First-principles data

When an O vacancy in amorphous In-Mg oxide (In:Mg = 5:1) (Fermi level at the conduction band minimum, against ½O2) is calculated with HSE06 (relaxed in HSE06) (remark: a learned potential made the glass; not checked against measurements), the σ(E_f) over sites, q = +2 is 0.74 eV.
We ran DD-RSH-CAM on interstitial Ar in BiSbTe3 (P2/m) (an ordered alloy) and found that its distance between Ar and its nearest neighbor Te in the 0 charge state is 3.18 Å.
When an In atom (bonded to 6 O; to 5 O without the defect; 2.60 Å from the defect) at interstitial H (charge +1; as a hydroxyl; nearest metals In at 2.6 Å, In at 2.7 Å, In at 2.7 Å, Ga at 2.8 Å and In at 3.0 Å) in amorphous phase of In-Ga-Zn-O with 3:2:1 cation stoichiometry is calculated with HSE06 on r2SCAN geometries (remark: such values missed their lab check, which had only other elements; a learned potential made the glass), the ¹¹⁵In NMR quadrupolar coupling parameter C_Q is -276 MHz.
When Pd in place of one Ta atom 3.3 Å below the N-terminated ε-TaN(10-11) surface is calculated with rev-vdW-DF2, the height of the palladium atom over the uppermost atoms of the pristine surface is -3.05 Å, the off-centre displacement of the palladium atom is 0.35 Å, the Pd–N nearest-neighbour distance is 2.13 Å, the Pd–Ta nearest-neighbour distance is 2.66 Å, the Bader charge on Pd is -0.06 e and the largest atomic displacement in the host lattice is 0.16 Å.
When a shorted capacitor of wurtzite Al0.67Sc0.33N (0001) on Pt(111) and under W-ended WN(0001) (8 cation planes thick, ordered alloy with zigzag chains of the rarer cation, fcc Pt and NiAs-type WN strained to fit the film, abrupt single-domain model) is calculated with LDA on r2SCAN+rVV10 geometries (remark: not checked against measurements), the difference in average electron barrier height of the two interfaces (polarization up minus down) is 0.12 eV and the energy difference between polarization states (up minus down) is 2.13 J m-2.
When Ni_{Sn} in cassiterite (SnO2) (charge -1, spin 3/2, about D2h symmetry, nucleus: Sn with 6 O at 2.05 to 2.09 Å, 3.67 Å from the atom with the most spin, mean of 4 alike) is calculated with PBEsol on HSE06 geometries (remark: the ground state is unsure; the isotropic part lacks core polarization), the a_iso(¹¹⁹Sn) is -30.9 MHz and the anisotropic part (A∥ − a)/2 of the ¹¹⁹Sn hyperfine interaction is -1.66 MHz.
When h-BN-like GaN with 16.7% In substitution on the cation sublattice, layers constrained to be planar (film constrained in plane to the (0001) net of the wurtzite phase, equibiaxial strain -2%, alloy modeled by one Ga40In8N48 SQS) is calculated with r2SCAN+rVV10, the cell volume per cation is 24.47 Å³, the lattice parameter ratio c/a is 1.772 and the in-plane film stress, averaged over the two in-plane directions (tensile > 0) is -19.9 GPa.
When a single Nb adatom at a close-packed step of Nb(110) is calculated with transition-state theory on RPBE with PBEsol's prefactor (remark: the same calculation in r2SCAN+rVV10 missed its lab check on barriers; the slab's magnetism may be an artefact; the prefactor is assumed, and may be tenfold off), the frequency per pathway of exchange descent at the step edge at 25 °C is 1.2e+07 s⁻¹, the frequency per pathway of exchange descent at the step edge at 100 °C is 1.2e+08 s⁻¹, the frequency per pathway of exchange descent at the step edge at 250 °C is 1.8e+09 s⁻¹ and the frequency per pathway of exchange descent at the step edge at 400 °C is 8e+09 s⁻¹.
When an O-Hf3 dangling bond near the amorphous-HfO2/monolayer-MoS2 heterointerface (1.4 Å into the amorphous HfO2 from interface 2, total charge 0, reaction: O-H → bare O + H on a nearby anion) is calculated with RPBE + transition-state theory with a kT/h prefactor (remark: one path at one site in one model; not checked against measurements), the log10 of the zero-point-energy-corrected forward reaction frequency in Hz (s⁻¹) at 125 °C is 10.3, the log10 of the zero-point-energy-corrected forward reaction frequency in Hz (s⁻¹) at 400 °C is 11.6, the log10 of the reverse-reaction rate per second with zero-point vibrational energy correction, 125 °C is 10.2 and the log10 of the reverse-reaction rate per second with zero-point vibrational energy correction, 400 °C is 11.6.
When the C-site vacancy in the interface region of SiO2 on a 4H-SiC(11-20) substrate (4H-SiC side of interface 1, depth 2.3 Å, site with 4 Si neighbors) is calculated with r2SCAN (remark: one site in one model; the carrier is trapped on other atoms nearby; involves a charge that breaks a bond of the interface's own; the same calculation in HSE06 missed its lab check), the Et − Ev (+1/0), 4H-SiC is 0.95 eV and the Et − Ev (0/-1), 4H-SiC is 1.93 eV.
We ran DD-PBE0 on HSE06 geometries on W on Hf's site next to interstitial H in HfZrO4 (Pc) (polar orthorhombic phase, Hf and Zr in alternate (001) planes, charge +1, spin 1, about C1 symmetry, nucleus: O with 1 H at 0.97 Å, 1 W at 2.13 Å, 1 Hf at 2.27 Å and 1 Zr at 2.36 Å, 2.13 Å from the atom with the most spin) and found that its ¹⁷O hyperfine coupling (Axx + Ayy + Azz)/3 is 2.67 MHz, its axial component of the ¹⁷O hyperfine tensor, (A∥ − A_iso)/2 is 1.21 MHz, its e²qQ/h for ¹⁷O is -5.68 MHz and its net unpaired spin inside the atomic Voronoi polyhedron is 0.046 electrons.
When the (Re_{W} + P_{Se}) complex in 2H-WSe2 (2H, expt. lattice, 0 charge state) is calculated with r2SCAN (remark: such values missed their lab check, which had only other elements), the mean initial-state W 4f binding energy shift of 2 atoms at 2.6 Å from the defect centre, relative to the pristine crystal is -0.17 eV, the mean initial-state Se 3d binding energy shift of 3 atoms at 2.6 Å from the defect centre, relative to the pristine crystal is 0.20 eV, the Se 3d BE(defective) − BE(pristine), initial state only, 2-atom mean for the lower-valued of 2 kinds of site at 3.5 Å from the defect centre is -0.03 eV, the Se 3d BE(defective) − BE(pristine), initial state only, 2-atom mean for the higher-valued of 2 kinds of site at 3.5 Å from the defect centre is 0.20 eV, the mean initial-state W 4f binding energy shift of 2 atoms at 3.5 Å from the defect centre, relative to the pristine crystal is 0.10 eV and the mean initial-state Se 3d binding energy shift of 2 atoms at 4.2 Å from the defect centre, relative to the pristine crystal is -0.06 eV.
When the first transition state in the aqueous cleavage of the Si-O bond of Si(OH)F2-OH by water (helped by H3PO4) (3 further explicit waters, etchant at 1 mol/L, associative path; at this point: Si-O forms) is calculated with ωB97M-V/SMD//B3LYP-D4, the WBI(Si–O_leaving) is 0.77, the intrinsic atomic orbital (IAO) charge on the Si center is 2.00 e, the IAO partial charge of the leaving oxygen atom is -0.90 e and the Wiberg bond index of the forming Si–O bond is 0.24.
We ran r2SCAN+rVV10 on one Xe atom in amorphous GeSe2 (at one cell's lowest site, centred 3.56 Å from the nearest atom of the undisturbed glass, closest contact Xe to Se 3.78 Å, at rest) (remark: a learned potential made the glass) and found that its maximum guest harmonic frequency in the frozen-host approximation is 60 1/cm, its 2nd largest harmonic wavenumber of the guest species with the host immobilized is 40 1/cm and its 3rd highest harmonic vibrational wavenumber of the guest in the rigid glass is 20 1/cm.
We ran HSE06 on F on O's site next to Mg on Al's site in alpha-Al2O3 (R-3c) (charge +1, spin 1/2, about C1 symmetry, nucleus: F with 2 Al at 1.88 to 2.06 Å and 1 Mg at 1.93 Å, part of the defect, 4.11 Å from the atom with the most spin) (remark: HSE06, which gave the structure, may spread the hole too far) and found that its net unpaired spin inside the atomic Voronoi polyhedron is 0.000 electrons.
We ran ωB97M-V/SMD//B3LYP-D4 on GeH(GeH3)(SiH3)-GeH3 as a SiGe cluster model, Ge-Ge bond oxidized by CH3CO3H(aq) (3 additional explicit water molecules, 1 M etchant, single-step oxidation) (remark: this method missed its lab check; probably too high, as this functional overestimates saddles with a long O-O bond) and found that its Gibbs free energy of activation from the separated reactants, 2 × Ge–O formed, Ge–Ge and O–O broken, H transferred, T = 25 °C is 150.9 kJ/mol.
When the reaction Ga(CH3)3(g) → Ga(CH3)2* + CH3* (dissociative adsorption; Ga(CH3)2 goes to the P atom and CH3 to the In atom) at two top atoms that face each other across a trough (bare In and bare P) on clean InP(110) (1.47 nm² cell) is calculated with RPBE//r2SCAN+rVV10 (remark: r2SCAN+rVV10 missed its lab check on barriers), the forward barrier from the adsorbed state is 0.05 eV, the TS energy relative to isolated reactants is 0.09 eV, the energy barrier in the reverse direction is 0.04 eV and the overall Ea (max. rise from any state to a later state) is 0.09 eV.
We ran rev-vdW-DF2 on CHCHNH2* dissociation to CHCHNH* and H* on NiSi(010) with mixed Ni/Si termination (indexed with b < a < c) (remark: not checked against measurements) and found that its ΔEr (each adsorbed species calculated separately) is -0.48 eV.
When an O atom (bonded to 1 Ga and 3 Zn; 3.44 Å from the defect) at an O vacancy (charge +2; the missing O was bonded to 2 Ga and 1 Zn; nearest metals Ga at 1.8 Å, Zn at 1.9 Å, Ga at 2.7 Å, In at 3.1 Å and Zn at 3.1 Å) in amorphous phase of In-Ga-Zn-O with 1:3:6 cation stoichiometry is calculated with r2SCAN (remark: such values missed their lab check; a learned potential made the glass), the ¹⁷O quadrupole coupling constant (C_Q) is -2.53 MHz and the ηQ is 0.70.
We ran r2SCAN+rVV10 on a wurtzite Al0.86Sc0.14N(0001) capacitor with shorted MoSi2(110) electrodes (8 cation planes thick, ordered alloy with zigzag chains of the rarer cation, tetragonal MoSi2 strained to fit the film, abrupt single-domain model, planes counted from the interface that the polarization points away from) (remark: not checked against measurements; the electrode is strained by up to 7.5%; an electrode reconstructed) and found that its local density of states at the Fermi energy in cation plane 7 is 0.0094 per eV per cation and its local density of states at the Fermi energy in cation plane 8 is 0.032 per eV per cation.
We ran PBEsol on Ge at the coincidence interface of Cu(111) with β-Si3N4(0001) (one solute atom per 0.50 nm², matched at 9:1 surface cells, rotated by 0°, Si3N4 strained by -0.3% and -0.3%) (remark: the same calculation in r2SCAN missed its lab check; an idealized interface, with no sites tried inside the Si3N4; the fracture surfaces are metastable; the conductor would break within itself first; holds only for this coverage, as the guest rebuilds the face; includes a transfer of charge that parted faces wouldn't have) and found that its Rice-Wang ΔW_sep per solute, solute retained on the cleaved Si3N4 surface (< 0 embrittling) is -0.28 eV.
We ran r2SCAN on one H atom captured by the N monovacancy in Ta5N6 (P63/mcm) (H coordinated by 4 Ta, vacancy formation energy included, H referenced to H2 gas and removed N to elemental N) (remark: not checked against measurements; the real crystal is probably full of vacancies, unlike this ideal one) and found that its energy of solution ΔE_sol (ZPE not included) is 2.01 eV and its ZPE-corrected solution energy is 2.06 eV.
When gaseous RhCp(CO)(thf) (name: carbonyl(cyclopentadienyl)(tetrahydrofuran)rhodium) is calculated with ωB97M-V//ωB97X-D3(BJ) (remark: not checked against measurements; spin-contaminated; lacks the spin-orbit correction), the vertical detachment energy (VDE) of the anion as a loosely bound fragment complex is 2.06 eV.
We ran ωB97M-V//ωB97X-D3(BJ) on gaseous Cr(CO)5(NCMe) (name: (acetonitrile)pentacarbonylchromium) and found that its Cr(3d) character of the hole left by vertical ionisation is 69 %, its O(2p) character of the hole left by vertical ionisation is 15 %, its C(2p) character of the hole left by vertical ionisation is 13 % and its r_rms (ionized orbital, vertical ionization) is 1.7 Å.